First-principles data

## α-quartz silica [P3221, no. 154], sodium at an interstitial site paired with carbon replacing silicon, charge 0, C1 symmetry, atom: the defect's C, with 3 O as neighbours
r²SCAN results
on-site force constant (stiffest axis, with all other atoms held): 50.9 eV/Å²
on-site force constant (middle axis, with all other atoms held): 38.7 eV/Å²
on-site force constant (softest axis, with all other atoms held): 23.5 eV/Å²

## 4H-silicon carbide [P63mc, no. 186], phosphorus replacing silicon, 4H polytype, charge +1, C3v symmetry, atom: the defect's P, with 4 C as neighbours
r²SCAN results
on-site force constant (stiffest axis, with all other atoms held): 30.7 eV/Å²
on-site force constant (middle axis, with all other atoms held): 30.4 eV/Å²
on-site force constant (softest axis, with all other atoms held): 30.0 eV/Å²